First-principles data

PBE+D3(BJ) run on In2SeS, freestanding sheet, bilayer, 180° twist, Se on top of In finished: theoretical smallest direct gap = 1.283 eV
DFT-PBEsol run on PdNiSi2 in P2_1/m finished: N(E) within ~0.4 eV of E_F = 0.318 states/eV per atom
PBE0 run on wurtzite mercuric selenide (remark: doubtful: the k-mesh, or the interpolation on it, may be too coarse) finished: theoretical E_g = 0.67 eV [measured: HgSe (F-43m): band gap 0.0 eV (zero-gap material)]
DFT-r2SCAN run on ZrAsBr, freestanding sheet, parallel bilayer, As-on-As stacking (remark: doubtful) finished: EA = 3.52 eV